According to HSE06-D3(BJ)//r2SCAN+rVV10 with a ωB97M-V cluster correction, the reaction Zn-O-H* + Zr(NMe2)4 → Zn-O-Zr(NMe2)3* + HNMe2 (next cycle's ligand exchange; following O-H* + ZnMe2 → O-ZnMe* + CH4 and then O-ZnMe* + H2O → O-Zn(OH)* + CH4; the grafted Zn is bonded to one O and one OH of the surface) on α-cristobalite SiO2(101) with 4.9 single silanols per nm² (1.63 nm² cell) (remark: r2SCAN+rVV10 missed its lab check on barriers; a barrierless path may exist) has an activation energy from the adsorbed state of 0.42 eV, a transition-state energy relative to the separated reactants of -1.67 eV, a transition-state energy relative to the adsorbed products of 1.34 eV and an overall barrier for reaction and desorption, taken as the largest uphill energy difference from any earlier to any later state of 1.36 eV.

At the RPBE//r2SCAN+rVV10 level, the reaction Si2Cl6(g) → Si2Cl5* + Cl* (dissociative adsorption; the two halves go to facing atoms of two dimer rows) at whichever two nearby dimer atoms give the lowest path (bare Ge and bare Ge) on unpassivated, adsorbate-free Ge(001) surface, 2×1 (slab model with a 2.56 nm² lateral cell) (remark: r2SCAN+rVV10 missed its lab check on barriers) shows an activation energy from the start of the reaction path of 0.31 eV, a transition-state energy relative to the separated reactants of 0.85 eV, a reverse activation barrier E_a(rev) of 1.13 eV and an overall energy barrier (largest rise from any state to a later one) of 0.85 eV.